DFT results

a C dangling bond (backed by three Si) near the interface of SiO2 on the polar faces of 4H-SiC, 0.8 Å into the 4H-SiC from interface 2, the C face, (000-1), of 4H-SiC against SiO2, total charge +1, reaction: C-H + H in a bond of the channel → bare C + H2 / HISS (remark: one path at one site in one model; an end point may not be fully relaxed; the same calculation in HSE06 missed its lab check) / energy of the final state relative to the neutral dangling bond alone, H2 in the gas and a hole at the valence edge of 4H-SiC: 0.07 eV